{"formula": "SrGeMoO5", "sg": "C2/c", "xc": "r2SCAN+U", "electron effective mass along [001] [mₑ]": 0.91, "effective electron mass along a* [mₑ]": 7.0}
{"formula": "Li2Mg3PuO6", "sg": "C2/m", "xc": "r2SCAN", "shortest Mg–O bond length [Å]": 2.08, "shortest Pu–O bond length [Å]": 2.20, "shortest Li–O bond length [Å]": 2.21}
{"formula": "Li7CoN4", "sg": "P42/nmc", "xc": "r2SCAN", "average volume per atom [Å³ per atom]": 8.8}
{"formula": "Mn5Ge3", "sg": "P63/mcm", "xc": "r2SCAN", "m(Ge) [Bohr magnetons]": -0.18}
{"formula": "BaRh2Ga2", "sg": "Fddd", "xc": "r2SCAN", "PDOS(EF) of barium 5d orbitals per eV per atom of Ba": 0.039, "PDOS(EF) of rhodium 4d orbitals per eV per atom of Rh": 0.042, "PDOS(EF) of gallium 4s orbitals per eV per atom of Ga": 0.006, "PDOS(EF) of gallium 4p orbitals per eV per atom of Ga": 0.073}
{"formula": "Rh4Pt5Cu", "sg": "P4/mmm", "xc": "r2SCAN", "incompressibility [GPa]": 247}
{"formula": "DyNiGe", "sg": "Pnma", "xc": "r2SCAN", "CIELAB lightness L*": 72, "a* coordinate in CIELAB color space": 2, "b*": 3, "chroma C*": 4}
{"formula": "Cu2Nb8O21", "sg": "C2/m", "xc": "r2SCAN shifted to the HSE06 gap", "calculated absorption threshold measured from the band-gap energy [eV]": 0.06, "direct-transition absorption onset at α = 10 × 10⁴ cm⁻¹ [eV]": 2.27, "α_dir(589 nm) [per μm]": 0.00, "η_max of an ideal 0.5 μm thick solar cell (direct transitions only) [%]": 18.6}
{"formula": "SrAg5Al7", "sg": "Imm2", "xc": "r2SCAN", "incompressibility [GPa]": 87}
{"formula": "AcSI", "sg": "R-3m", "xc": "r2SCAN", "r2SCAN gap without SOC [eV]": 3.41}
{"formula": "TiV3W2", "sg": "P-3m1", "xc": "r2SCAN", "Ti 3d electron count per atom (filled states)": 2.8, "occupied Ti 3d band center relative to the Fermi level [eV]": -1.24, "V 3d electron count per atom (filled states)": 4.0, "occupied V 3d band center relative to the Fermi level [eV]": -1.72, "W 5d electron count per atom (filled states)": 5.1, "occupied W 5d band center relative to the Fermi level [eV]": -2.37}
{"formula": "MgCo4O8", "sg": "R3m", "xc": "r2SCAN+U", "E_hull [meV atom⁻¹]": 132, "ρ_calc [g/cm³]": 4.84}
{"formula": "C39H31NO4S", "sg": "P1", "xc": "r2SCAN+rVV10", "C 2p electron count per atom (filled states)": 2.8, "barycentre of the filled part of the C 2p band referenced to the valence band edge Ev [eV]": -5.02, "H 1s electron count per atom (filled states)": 0.7, "barycentre of the filled part of the H 1s band referenced to the valence band edge Ev [eV]": -5.91, "O 2p electron count per atom (filled states)": 4.6, "barycentre of the filled part of the O 2p band referenced to the valence band edge Ev [eV]": -4.18}
{"formula": "La2CoN3", "sg": "Immm", "xc": "r2SCAN", "average La Bader charge [e]": 1.84, "average Co Bader charge [e]": 0.88, "average N Bader charge [e]": -1.52}
{"formula": "Cs2KTaTe4", "sg": "I-42m", "xc": "r2SCAN+rVV10", "electron band mass [mₑ]": 0.87}
{"formula": "CaZnGe2O6", "sg": "C2/c", "xc": "r2SCAN", "Zn 3d electron count per atom (filled states)": 9.9, "barycentre of the filled part of the Zn 3d band referenced to the valence band edge Ev [eV]": -3.88, "Ge 4s electron count per atom (filled states)": 0.5, "barycentre of the filled part of the Ge 4s band referenced to the valence band edge Ev [eV]": -7.06, "Ge 4p electron count per atom (filled states)": 1.0, "barycentre of the filled part of the Ge 4p band referenced to the valence band edge Ev [eV]": -3.74}
{"formula": "BaAsN", "sg": "P-6m2", "xc": "r2SCAN+rVV10", "bandgap pressure coefficient αP [meV/GPa]": -16.0, "calculated band gap volume deformation potential [eV]": 0.65, "calculated direct band gap deformation potential ∂Eg,dir/∂ln V [eV]": -0.20, "bulk modulus −V(∂P/∂V) [GPa]": 40.8}
{"formula": "Sc4CuAg2Al", "sg": "R-3m", "xc": "r2SCAN", "incompressibility [GPa]": 89}
{"formula": "CeBrCl3", "sg": "C2/m", "xc": "r2SCAN with spin–orbit coupling", "spin-orbit-induced spin splitting in the valence band [meV]": 0.00, "valence-band spin-splitting coefficient α [eV Å]": 0.00, "conduction-band spin splitting [meV]": 0.00, "k-linear conduction-band spin-splitting coefficient [eV Å]": 0.00}
{"formula": "Sr3Al2VO9", "sg": "P-3m1", "xc": "r2SCAN", "shortest Al–O bond length [Å]": 1.88, "shortest V–O bond length [Å]": 1.88, "shortest Sr–O bond length [Å]": 2.68}
{"formula": "BaGaThN3", "sg": "P21/m", "xc": "r2SCAN", "electron band mass [mₑ]": 0.36}
{"formula": "Gd2PdSi3", "sg": "P6/mmm", "xc": "r2SCAN", "Im ε_inter at ħω = 3 eV": 14, "Im ε_inter at ħω = 5 eV": 10}
{"formula": "yttrium oxytungstate", "sg": "P42/mnm", "xc": "r2SCAN", "Y 4d electron count per atom (filled states)": 1.1, "barycentre of the filled part of the Y 4d band referenced to the valence band edge Ev [eV]": -2.93, "W 5d electron count per atom (filled states)": 3.0, "barycentre of the filled part of the W 5d band referenced to the valence band edge Ev [eV]": -4.38, "O 2p electron count per atom (filled states)": 4.9, "barycentre of the filled part of the O 2p band referenced to the valence band edge Ev [eV]": -2.32}
{"formula": "K3Pa2NpN6", "sg": "C2/m", "xc": "r2SCAN", "average K Bader charge [e]": 0.77, "average Pa Bader charge [e]": 2.51, "average Np Bader charge [e]": 2.23, "average N Bader charge [e]": -1.59}